[SevenNet-0 (machine-learned potential)] LaCuO2 (space group #194): single-crystal elastic constant C44 = 10.92 GPa, Voigt-Reuss-Hill Poisson ratio ν_VRH = 0.387
[PET-OMat-S (machine-learned potential)] NiRhCu6 (space group P4/mmm): single-crystal elastic constant C44 = 92.90 GPa, Voigt-Reuss-Hill Poisson ratio ν_VRH = 0.364, isotropic aggregate VP = 4.930 km/s, vt (polycrystal) = 2.277 km/s, elastic Debye temperature θD = 333.4 K
[PET-OMat-S (machine-learned potential)] MoCo3Si5 (space group #156): single-crystal elastic constant C44 = 80.70 GPa, Voigt-Reuss-Hill Poisson ratio ν_VRH = 0.290, isotropic aggregate VP = 6.787 km/s, vt (polycrystal) = 3.694 km/s, elastic Debye temperature θD = 517.2 K
[PET-MAD-S 1.6 (machine-learned potential)] Ta7Cu6 (space group #166): single-crystal elastic constant C44 = 74.96 GPa, Voigt-Reuss-Hill Poisson ratio ν_VRH = 0.291, isotropic aggregate VP = 4.439 km/s, vt (polycrystal) = 2.408 km/s, elastic Debye temperature θD = 325.1 K
[PET-OMat-S (machine-learned potential)] SrMn2Te3 (space group #164) (remark: not the ground state): single-crystal elastic constant C44 = 23.12 GPa, Voigt-Reuss-Hill Poisson ratio ν_VRH = 0.280, isotropic aggregate VP = 3.518 km/s, vt (polycrystal) = 1.945 km/s, elastic Debye temperature θD = 210.7 K
[PET-OMAD-S (machine-learned potential)] InB3N4 (space group #160): single-crystal elastic constant C44 = 131.3 GPa, Voigt-Reuss-Hill Poisson ratio ν_VRH = 0.259, isotropic aggregate VP = 9.154 km/s, vt (polycrystal) = 5.220 km/s, elastic Debye temperature θD = 868.6 K
[EAM (force field)] CoAg2Cu (space group #123): single-crystal elastic constant C44 = 65.21 GPa, Voigt-Reuss-Hill Poisson ratio ν_VRH = 0.355, isotropic aggregate VP = 4.470 km/s, vt (polycrystal) = 2.117 km/s, elastic Debye temperature θD = 290.3 K
[MACE-MPA-0 (machine-learned potential)] MnCoTiSi2 (space group #119): single-crystal elastic constant C44 = 92.14 GPa, Voigt-Reuss-Hill Poisson ratio ν_VRH = 0.290, isotropic aggregate VP = 7.167 km/s, vt (polycrystal) = 3.895 km/s, elastic Debye temperature θD = 544.3 K
[MACE-MPA-0 (machine-learned potential)] ScPt2Zn (space group #123): single-crystal elastic constant C44 = 60.27 GPa, Voigt-Reuss-Hill Poisson ratio ν_VRH = 0.376
[PET-OMat-S (machine-learned potential)] BaHfP2 (space group #166): single-crystal elastic constant C44 = 58.24 GPa, Voigt-Reuss-Hill Poisson ratio ν_VRH = 0.247, isotropic aggregate VP = 4.587 km/s, vt (polycrystal) = 2.660 km/s, elastic Debye temperature θD = 301.7 K
[PET-OMat-S (machine-learned potential)] Hf2Zr5C3N4 (space group #160): single-crystal elastic constant C44 = 159.6 GPa, Voigt-Reuss-Hill Poisson ratio ν_VRH = 0.235, isotropic aggregate VP = 7.074 km/s, vt (polycrystal) = 4.161 km/s, elastic Debye temperature θD = 593.0 K
[GFN1-xTB (tight binding)] Pb3MgSe4 (space group #139): single-crystal elastic constant C44 = 16.67 GPa, Voigt-Reuss-Hill Poisson ratio ν_VRH = 0.316, isotropic aggregate VP = 4.004 km/s, vt (polycrystal) = 2.079 km/s, elastic Debye temperature θD = 236.9 K
[DFT-r2SCAN] Mg3Hg3Se5Te (space group #156): single-crystal elastic constant C44 = 13.06 GPa, Voigt-Reuss-Hill Poisson ratio ν_VRH = 0.360, isotropic aggregate VP = 3.417 km/s, vt (polycrystal) = 1.600 km/s, elastic Debye temperature θD = 174.7 K
[PET-OMat-S (machine-learned potential)] GaAl2As3 (space group #156): single-crystal elastic constant C44 = 33.62 GPa, Voigt-Reuss-Hill Poisson ratio ν_VRH = 0.244, calculated Vickers hardness (empirical relation) = 5.978 GPa, isotropic aggregate VP = 5.354 km/s, vt (polycrystal) = 3.115 km/s, elastic Debye temperature θD = 358.5 K
[DFT-PBEsol] BeZn3S4 (space group P-43m): single-crystal elastic constant C44 = 54.31 GPa, Voigt-Reuss-Hill Poisson ratio ν_VRH = 0.291, isotropic aggregate VP = 5.953 km/s, vt (polycrystal) = 3.233 km/s, elastic Debye temperature θD = 410.7 K
[SevenNet-0 (machine-learned potential)] SrMg2AgSi (space group #107): single-crystal elastic constant C44 = 16.86 GPa, Voigt-Reuss-Hill Poisson ratio ν_VRH = 0.323, isotropic aggregate VP = 4.069 km/s, vt (polycrystal) = 2.081 km/s, elastic Debye temperature θD = 240.0 K